DFT results

Crystal & Space group & System & Functional & Remark & Isotropic HFCC a$_{iso}$ of antimony-121 [MHz] & Axial component (A∥ − A$_{iso}$)/2 of the antimony-121 hyperfine tensor [MHz] \\
\hline
wurtzite AlN & P63mc & Sb on N's site, charge -1, spin 1/2, about Cs symmetry, nucleus: Sb with 4 Al at 2.36 to 2.41 Å, part of the defect, 2.41 Å from the atom with the most spin & r²SCAN on HSE06 geometries & the isotropic part lacks core polarization; in a test radical the isotropic part was over 25% off the all-electron value & -17.2 & 0.57 \\